Calculated properties

[DFT-r2SCAN] NbAg3Se2Te2 in Cmm2, silver-site cadmium (site 2 of 2), substitution level 1/12: net μ_spin per cell = 1 Bohr magnetons, highest spin moment of any atom = 0.365 Bohr magnetons
[SevenNet-0 (machine-learned potential)] Li2LaSbO4 in Imma: E_form = -2.12 eV/atom
[DFT-r2SCAN] SrSn2Ge2 in P-3m1, (10-11) surface, 10.6 Å film: surface energy γ = 0.45 J/m2
[B3PW91] rhombohedral graphite (C) in R-3m, Cl substituting for C, 3.12% Cl: computed highest occupied to lowest unoccupied eigenvalue gap = 0.000 eV, highest spin moment of any atom = 0.074 Bohr magnetons
[r²SCAN-L] Cr3V in P4/mmm: mean density of states in a window of roughly ±0.4 eV centred on EF = 0.634 states/eV per atom
[PET-OMat-S+D3(BJ) (machine-learned potential)] YHBrI in P6_3mc, ultrathin sheet, 1-layer-thick film: cleaving energy = 0.27 J/m2
[DFT-HSE06] Y2Pt2In3 in C2/m: computed Eg = 0.00 eV
[r²SCAN+rVV10] CoRuSc4 in I422, neutral missing cobalt atom, 24 atoms/cell: mean density of states in a window of roughly ±0.4 eV centred on EF = 1.002 states/eV per atom